{"formula": "a Si vacancy near the interface of Al2O3 on 4H-SiC(0001)", "case": "0.8 Å into the 4H-SiC from interface 1, the Si face, (0001), of 4H-SiC against Al2O3, at a site bonded to 3 C + 1 O", "xc": "HSE06", "remark": "one site in one model; the defect moves or rebonds away from this site", "total spin moment in charge state +2 [μ_B]": 0.00, "shortest distance between neighboring atoms across the vacancy, O-C, charge state +2 [Å]": 1.28}
{"formula": "reaction HMe-amd* → Me-amd* + H* on Al-terminated Ni2Al3(10-11)", "case": "HMe-amd: N,N'-dimethylacetamidine, Me-amd: N,N'-dimethylacetamidinate", "xc": "harmonic transition-state theory on r2SCAN+rVV10//rev-vdW-DF2", "remark": "the same calculation in rev-vdW-DF2 missed its lab check on barriers", "log10 k_fwd (s⁻¹) at 200 °C": 3.2, "log10 k_fwd (s⁻¹) at 300 °C": 5.1, "log10 k_fwd (s⁻¹) at 400 °C": 6.5, "log10(k_rev/s⁻¹) at 300 °C, per site at unit coverages": -2.5, "log10 of the reaction probability per incident gas molecule at 300 °C": 0.0}
{"formula": "1L-ZrS2 on polar 1L-Ga2Se3 (α-In2Se3 type)", "case": "1×1/1×1 stacking, polar layer strained to match, polarization pointing toward ZrS2 on its tetrahedral side", "xc": "rev-vdW-DF2 with spin-orbit coupling", "remark": "not checked against measurements; rough, as the gap is nearly or fully closed; a negative gap means that bands overlap", "theoretical energy gap [eV]": -0.05}
{"formula": "bare (0001)-oriented β-Si3N4 surface", "case": "F atom (in F3Si; bonded to Si; one of 2 alike) of reacted SiF4 (split into F3Si (on N and Si) and F (on Si)), adsorbed at a surface density of 0.67 × 10¹⁴ per cm²", "xc": "PBEsol ΔSCF on r2SCAN+rVV10 geometries", "remark": "not checked against measurements; the surface is metastable, as it has a lower form; other products may be lower", "F 1s binding energy minus that of F bonded to Si in gaseous SiF4 [eV]": -1.41}
{"formula": "amorphous InGaZnO4 (cooled at 3 K/ps)", "case": "Ga atom (bonded to 4 O; 3.95 Å from the defect) at an O vacancy (charge +2; the missing O was bonded to 1 Ga and 2 Zn; nearest metals Zn at 2.2 Å, Ga at 2.7 Å, Zn at 2.8 Å, Zn at 3.0 Å and Ga at 3.5 Å)", "xc": "LAK on r2SCAN geometries", "remark": "such values missed their lab check; a learned potential made the glass; includes a lasting rearrangement of the glass", "⁷¹Ga NMR quadrupolar coupling parameter C_Q [MHz]": 14.6}
{"formula": "CoSi", "sg": "P213", "case": "interstitial I, most stable site, I takes a site of Si and pushes that atom out, I next to 6 Co and 7 Si, one Si atom moved from its own site to a site of Co, host Co displaced off the lattice sites, I taken from HI with release of H2", "xc": "RPBE on rescaled r2SCAN geometries", "remark": "not checked against measurements; the small cell strains the interstitial, raising its energy", "E_sol (no ZPE) [eV]": 11.17, "E_sol incl. r2SCAN ZPE [eV]": 11.19}
{"formula": "SiO2 on Si0.5Ge0.5(001) biaxially strained to the Si lattice constant", "case": "O atom (bonded to 2 Si at 1.62 to 1.65 Å with an angle of 150°; 3.2 Å from the defect's centre; 0.7 Å into the amorphous SiO2 from the interface) at a Si dangling bond (backed by three O) (charge 0; spin moment 1 μB; 3.2 Å into the amorphous SiO2 from the interface) in a stack", "xc": "PBEsol ΔSCF on HSE06 geometries", "remark": "atoms' shifts narrowly missed their lab check; one small model of the interface; the alloy is an ordered stand-in", "initial-state O 1s CLS vs. the mean line of the defect-free a-SiO2 interior [eV]": 0.36, "core-hole screening part of the oxygen 1s XPS peak shift from the mean position inside the defect-free amorphous SiO2 layer [eV]": -1.01}
{"formula": "the gas-phase silylation HfI4 + SiH2Cl2 → Hf(SiHCl2)I3 + HI", "xc": "ωB97X-D3(BJ)", "d(Hf-I) for the reacting bond of reactant 1 [Å]": 2.64, "Mayer bond order of the first reactant's reacting hafnium–iodine bond": 1.26, "first reactant's Hirshfeld charge on hafnium [e]": 0.39, "separation between the H and Si atoms of the second reactant's reacting bond [Å]": 1.47, "Mayer bond order in reactant 2 of the H–Si bond involved in the reaction": 0.94}
{"formula": "Pca2_1 ZrO2 (111) slab in vacuum (6 cation layers)", "case": "polar axis c, 1 OH⁻ on the positive face and 1 H⁺ on the negative face, with 2 Al for Zr and 1 O vacancy per 46 Å² cell, dopants in the middle layers", "xc": "r2SCAN+rVV10", "remark": "not checked against measurements; sensitive to the arrangement of H; the k-mesh can miss a band edge", "IP of the P+ surface [eV]": 6.53, "ionisation energy at the polarisation's negative face [eV]": 5.81, "E_vac − E_CBM at the positive polar face [eV]": 2.55, "electron affinity (EA) on the face with negative polarisation charge [eV]": 1.83, "theoretical energy gap (counting any surface states) [eV]": 3.98}
{"formula": "combined attack of H3PO4(aq) and H3O⁺(aq) that cleaves the Si–N bond in silicon nitride modeled as the cluster Si(NH2)F2-N(SiH3)2", "case": "3 additional explicit water molecules, 1 M preassociated etchant, associative pathway", "xc": "LC-ωPBE-D3(BJ)/SMD//B3LYP-D4", "remark": "this method missed its lab check; probably overstates the barrier, as another protonated group would leave first; ωB97M-V's Si-N barriers are far below those from measured etch rates", "maximum Gibbs energy rise from the reactants or any minimum to a later transition state at 25 °C [kJ/mol]": 39.6, "log10 k (Eyring, per bond, k in s⁻¹, 25 °C, 1 M preassociated etchant)": 5.9}
{"formula": "layered hexagonal phase of ZnO containing lithium at 8.33% and boron at 8.33% of the cation sites, constrained to stay flat", "case": "zero pressure, one Zn40Li4B4O48 SQS", "xc": "HSE06 on r2SCAN+rVV10 geometries", "remark": "this method missed its lab check", "theoretical energy gap (counting any defect levels) [eV]": 2.52}
{"formula": "amorphous In-Ga oxide (In:Ga = 2:1)", "case": "In atom (bonded to 6 O; 2.63 Å from the defect) at interstitial H (charge -1; as a hydroxyl; nearest metals In at 2.4 Å, Ga at 2.4 Å, In at 2.6 Å, In at 2.6 Å and In at 3.1 Å)", "xc": "r2SCAN", "remark": "such values missed their lab check, which had only other elements; a learned potential made the glass; metals trap two of the electrons, and in HSE06 such forms are almost never as stable as charge +1; includes a lasting rearrangement of the glass", "¹¹⁵In quadrupolar coupling constant C_Q [MHz]": -52, "EFG asymmetry parameter η": 0.78}
{"formula": "sapphire (Al2O3)", "case": "F substitutional on O adjacent to a Ge substitutional on Al (F_{O}–Ge_{Al}), charge +1, spin 1/2, about C1 symmetry, nucleus: O with 3 Al at 1.86 to 1.98 Å and 1 Ge at 2.09 Å, 2.09 Å from the atom with the most spin", "xc": "DD-PBE0 on HSE06 geometries", "remark": "this charge is never the stable one", "¹⁷O A_iso [MHz]": -58.1, "A_dip(¹⁷O) (A∥ = A_iso + 2A_dip) [MHz]": -13.5, "¹⁷O quadrupole coupling constant [MHz]": 2.66, "spin-up minus spin-down electron count in the atom's Voronoi cell [electrons]": 0.079}
{"formula": "thermal ALD of Rh on Rh(211) using Rh(acac)(cod) and N2H4", "case": "doses: 10 Pa for 2 s then 100 Pa for 10 s, with 5 s purges, acac: acetylacetonate, cod: 1,5-cyclooctadiene", "xc": "a mean-field microkinetic model on optB88-vdW//rev-vdW-DF2 (worse than guessing on published processes)", "remark": "this model missed its lab check; every site acts as a step edge in the model; the precursor already loosens a ligand as it lands; the model has no sink for the precursor's carbon, so any that stays limits growth; no growth of Rh, with solid C favoured; that may be false, as this functional puts deposition too far uphill", "net Rh deposition per ALD cycle at 100 °C [atoms/nm²]": 0.00, "net Rh deposition per ALD cycle at 200 °C [atoms/nm²]": 0.00, "net Rh deposition per ALD cycle at 300 °C [atoms/nm²]": 0.10}
{"formula": "amorphous In-Ga-Zn oxide (In:Ga:Zn = 1:3:2)", "case": "O atom (of a hydroxyl; neighbours Zn at 2.01 Å (which has 4 O), In at 2.21 Å (5 O), Zn at 2.23 Å (4 O); H at 0.971 Å; 0.97 Å from the defect) at interstitial H (charge +1; as a hydroxyl; nearest metals Zn at 2.4 Å, In at 2.5 Å, Zn at 2.6 Å, Ga at 2.8 Å and Zn at 3.5 Å)", "xc": "LAK on r2SCAN geometries", "remark": "such values missed their lab check; a learned potential made the glass", "nuclear quadrupole coupling constant C_Q of ¹⁷O [MHz]": -6.00, "EFG asymmetry parameter η": 0.10}
{"formula": "clean MgO(100) slab", "case": "F atom (bonded to C, and to Mg of the surface) of intact adsorbed hexafluoroacetylacetone (enol), adsorbed at a surface density of 0.71 × 10¹⁴ per cm²", "xc": "PBEsol ΔSCF on r2SCAN+rVV10 geometries", "remark": "not checked against measurements; at best metastable, as a reacted form is lower; a bond of the surface opens", "core-level shift (CLS) of F 1s with respect to F bound to C and 1.32 Å from its heavy neighbour in the free hexafluoroacetylacetone molecule [eV]": -1.58}
{"formula": "SiO2(101) (α-cristobalite, 4.9 single silanols/nm²)", "case": "reaction O-Ge(OMe)3* + H2O → O-Ge(OH)(OMe)2* + MeOH (co-reactant's ligand exchange; following O-H* + Ge(OMe)4 → O-Ge(OMe)3* + MeOH; the grafted Ge is bonded to one O of the surface), simulation cell of area 1.63 nm²", "xc": "RPBE//r2SCAN+rVV10", "remark": "r2SCAN+rVV10 missed its lab check on barriers; a higher saddle may lie on the way", "activation barrier (largest energy increase from a minimum to a saddle) [eV]": 1.03, "relative energy of the TS (separated reactants = 0) [eV]": 0.64, "reverse barrier, largest rise from a minimum to a saddle [eV]": 0.95, "overall energy barrier including desorption (largest rise from any state to a subsequent one) [eV]": 1.03}
{"formula": "ZnSe", "case": "Pt in an interstitial position (Pt_{i})", "xc": "HSE06", "remark": "a lower state may be missing; a charge may not be stable; this method missed its lab check on levels", "FWHM at room temperature of the luminescence from electron capture by a centre of charge +1 [eV]": 0.30}
{"formula": "InGaZnO4 (R3m) with Si on 4% of the Zn sites (4.9×10²⁰ cm⁻³)", "case": "crystal with Ga and Zn in separate layers, periodic array of neutral dopants, at the undoped r2SCAN lattice, site symmetry m, no spin-orbit coupling", "xc": "r2SCAN", "remark": "the same calculation in HSE06 missed its lab check", "electron optical mass parallel to c for the rigid-band host at equal carrier concentration [m_e]": 0.424, "optical effective mass for E ⊥ c (pure host, rigid bands, equal electron count) [m_e]": 0.411}
{"formula": "Si2CN4", "sg": "Aea2", "case": "interstitial Cr", "xc": "r2SCAN with HSE06 band edges", "remark": "a lower state may be missing", "ZPL (h⁺ capture at q = 0) [eV]": 2.98, "Franck–Condon relaxation energy on hole trapping by the 0 charge state [eV]": 1.54, "⟨ħω⟩ (h⁺ capture, initial q = 0) [meV]": 78, "lower bound on the HR factor for hole capture at charge 0": 19.7, "classical hole capture barrier from the configuration coordinate diagram (initial charge 0) [eV]": 0.34, "PL FWHM (300 K, hole capture, initial charge 0) [eV]": 0.86}
{"formula": "amorphous In-Ga-Zn-O (In:Ga:Zn = 1:1:2)", "case": "O atom (neighbours In at 2.05 Å (which has 6 O), In at 2.08 Å (6 O), In at 2.15 Å (6 O), Zn at 2.49 Å (5 O)), defect-free, melt-quenched sample 5, broadened by 1 eV, energy scale aligned to the experimental peak of ZnO", "xc": "r2SCAN with a full core hole", "remark": "not checked against measurements; a learned potential made the glass", "X-ray absorption cross-section σ at O K-edge peak 1 of 2 [Mb]": 0.96, "σ_abs at O K-edge peak 2 of 2 [Mb]": 0.98}
{"formula": "thermal ALD of TiSi2 on Si-terminated C49-TiSi2(021) (axes a < c < b) from Ti(N(CH3)2)2Cl2, then SiH3N(CH3)2", "case": "doses: 10 Pa for 2 s then 100 Pa for 10 s, with 5 s purges", "xc": "a mean-field microkinetic model on rev-vdW-DF2 (worse than guessing on published processes)", "remark": "this model missed its lab check; growth from the precursor alone may be false; the model has no sink for the precursor's carbon, so any that stays limits growth; no growth of TiSi2, with solid Si3N4 favoured; that may be false, as this functional puts deposition too far uphill; the precursor alone deposits more if its residues can form a compound", "net Si deposition per ALD cycle at 300 °C [atoms/nm²]": 0.10, "net Ti deposition per ALD cycle at 300 °C [atoms/nm²]": 0.051}
{"formula": "amorphous In-Ga-Zn-O (In:Ga:Zn = 1:4:1)", "case": "O atom (bonded to 3 Ga; 2.80 Å from the defect) at an O vacancy holding two H (charge 0; as two H on metals; the missing O was bonded to 3 Ga and 1 Zn; nearest metals Ga at 1.7 Å, Ga at 2.0 Å, Ga at 2.4 Å, Zn at 2.7 Å and Ga at 3.5 Å)", "xc": "r2SCAN", "remark": "such values missed their lab check; a learned potential made the glass", "nuclear quadrupole coupling constant C_Q of ¹⁷O [MHz]": 3.15, "EFG asymmetry parameter η": 0.45}
{"formula": "the gas-phase reaction Al(N(CH3)2)2(CH3) → AlH(N(CH3)2)(CH3) + CH3NCH2", "xc": "transition-state theory on ωB97M-V//PBE0-D3(BJ) with Lindemann falloff", "remark": "this method missed its lab check on main-group rates", "log10 of the first-order rate constant in s⁻¹ at 300 °C under 100 Pa of N2": -2.9}
{"formula": "CuAu-I ordered InGaAs2", "sg": "P-4m2", "case": "Cr on Ga's site, net spin 3 μB at charge 0 and 4 μB at charge -1", "xc": "DD-r2SCAN + one-dimensional multiphonon theory with HSE06 coupling", "remark": "other routes probably dominate; such values missed their lab check badly, and real capture can be far faster", "direct NMP electron capture cross section, 300 K, charge state 0 [cm²]": 1.5e-22}
{"formula": "Ga-doped diamond (Fd-3m) with [Ga] = 1.4×10²¹ cm⁻³ (0.781 at.% on C sites)", "case": "regularly spaced neutral dopants, constrained to the pristine r2SCAN cell, no SO coupling", "xc": "LAK on r2SCAN geometries", "remark": "not checked against measurements; its carriers are neither clearly free nor bound", "spin magnetic moment per dopant atom [μ_B]": 0.78, "μ(Ga) [μ_B]": 0.13, "local magnetic moment on the neighbors of Ga [μ_B]": 0.23}
{"formula": "an extra Ge atom in amorphous SiOₓ with x = 1.5", "case": "charge 0, mean over cells' lowest sites", "xc": "r2SCAN", "remark": "not checked against measurements; the glass is a bond-switching model", "E_sol vs. bulk Ge [eV]": 1.98, "dissolution energy with respect to a free Ge atom [eV]": -1.90}
{"formula": "monoclinic HfO2(001) hydroxylated to 7.6 bridging OH/nm²", "case": "reaction O-H* + SiH(NMe2)3 → O-SiH(NMe2)2* + HNMe2 (first ligand exchange), simulation cell of area 1.06 nm²", "xc": "RPBE//r2SCAN+rVV10", "remark": "r2SCAN+rVV10 missed its lab check on barriers", "E_act (adsorbed reactants → TS) [eV]": 0.64, "relative energy of the TS (separated reactants = 0) [eV]": 1.28, "reverse barrier from the adsorbed products [eV]": -0.02}
{"formula": "the gas-phase reaction HfI3 → HfI2 + I", "xc": "r2SCAN+rVV10//PBE0-D3(BJ)", "remark": "not checked against measurements", "ΔH_rxn at 298 K [kJ/mol]": 368.8}
{"formula": "amorphous Ga-Zn oxide (Ga:Zn = 2:1)", "case": "O atom (bonded to 3 Ga; 2.42 Å from the defect) at an O vacancy (charge 0; the missing O was bonded to 3 Ga; nearest metals Ga at 1.4 Å, Ga at 1.9 Å, Ga at 2.7 Å, Zn at 3.2 Å and Ga at 3.5 Å)", "xc": "r2SCAN", "remark": "such values missed their lab check; a learned potential made the glass", "nuclear quadrupole coupling constant C_Q of ¹⁷O [MHz]": 5.03, "EFG asymmetry parameter η": 0.19}
{"formula": "cubic Sc2O3", "case": "Au_{i} diffusion, path: the lowest for long-range travel, charge +1", "xc": "r2SCAN", "remark": "a rival form or path lies close; not checked against measurements", "activation volume for migration (positive when the barrier increases with pressure) [Å^3]": 6.9, "minimum ∂E_m/∂ε_biax over orientations, (001) plane, tensile strain positive [meV/%]": -120, "biaxial strain sensitivity of the activation energy for migration, (001) plane, tension positive, signed maximum over orientations [meV/%]": -49, "smallest signed change in migration barrier per unit tensile strain over all orientations, uniaxial stress along [110] [meV/%]": -149, "maximum strain derivative of the migration barrier over orientations, uniaxial stress along [110] (tensile strain positive) [meV/%]": 79}
{"formula": "gas-phase dissociation P(SiMe3)Cl2⁺ → PCl2 + SiMe3⁺", "xc": "ωB97M-V//ωB97X-D3(BJ)", "remark": "not checked against measurements", "ΔE of dissociation at 0 K [eV]": 0.91}